CoO3Rb2 (Cmcm, No. 63) by PBE → magnetic moment per atom 0.00 Bohr magnetons per atom
Cs5GdO4 (R3) by PBE → maximum magnetic moment on an individual atom 6.73 μ_B, volume magnetization μ0M 0.27 T, energy gain of the FM state over the most stable alternative spin configuration 0.0 meV per magnetic atom
CaMnO6Tc2 (P42/nmc, No. 137) by r2SCAN+U → enthalpy of formation -2.19 eV atom⁻¹
O2RbTl (R-3m, No. 166) by r2SCAN+rVV10 → enthalpy of formation -1.19 eV atom⁻¹